First-principles data

r2SCAN meta-GGA gives an O atom (bonded to 3 In and 1 Ga; 2.65 Å from the defect) at an O vacancy holding one H (charge +1; as H on metal; the missing O was bonded to 2 In and 1 Zn; nearest metals In at 2.0 Å, In at 2.2 Å, Zn at 2.6 Å, Ga at 3.4 Å and Ga at 3.6 Å) in InGaZnO4 with an amorphous structure (remark: not checked against measurements; a learned potential made the glass; includes a lasting rearrangement of the glass; without the cell's charged background, about 0.2 eV higher per unit of positive charge; with the core hole its sign may differ) an initial-state O 1s binding-energy shift (relative to its element's mean in the defect-free film) of 0.25 eV and an initial-state O 1s binding-energy shift (relative to the same atom without the defect) of 0.13 eV.